[r²SCAN] IrAsS [Pca21, No. 29]: E_form = -0.70 eV atom⁻¹
[PBEsol] Cu15Mg6Li15Sb4 [P-3m1, No. 164]: E_form = -0.31 eV atom⁻¹
[r2SCAN+rVV10] B2 ThTe: E_form = -1.27 eV atom⁻¹
[LDA] CuThLiP2 [Pnma, No. 62]: E_form = -0.91 eV atom⁻¹
[r²SCAN] SnS [P213, No. 198]: E_form = -0.46 eV atom⁻¹; vs measured: SnS (Pnma): formation enthalpy = -24 kcal/mol (298 K)
[optB86b-vdW] KTlF2 [P4/mmm]: E_form = -2.31 eV atom⁻¹
[r²SCAN] Os2CaP2 [I4/mmm, No. 139]: E_form = -0.74 eV atom⁻¹
[r2SCAN+rVV10] Au3Cs3P2 [R-3m, No. 166]: E_form = -0.60 eV atom⁻¹